DFT results

With TASK, we obtain for a C vacancy with added 2 H near the interface of SiO2 on the polar faces of 4H-SiC (3.8 Å into the 4H-SiC from interface 1, the Si face, (0001), of 4H-SiC against SiO2) (remark: one site in one model; the same calculation in HSE06 missed its lab check) a +2/+1 CTL referenced to the 4H-SiC VBM of 1.15 eV, a +1/0 CTL referenced to the 4H-SiC VBM of 1.28 eV and a 0/-2 CTL referenced to the 4H-SiC VBM of 2.71 eV. With TASK, we obtain for the H interstitial near the Al₂O₃/4H-SiC(0001) interface (depth 3.8 Å in the amorphous Al₂O₃ from interface 2 with the C-face (000-1) 4H-SiC, bonds to 2 O when charged +1, to 1 O when charged -1) (remark: one site in one model; includes a wider rearrangement of the stack; involves a charge that breaks a bond of the interface's own; the H stays a proton, with its electrons on the stack's own atoms; the same calculation in HSE06 missed its lab check) a +1/-1 CTL referenced to the 4H-SiC VBM of 0.38 eV.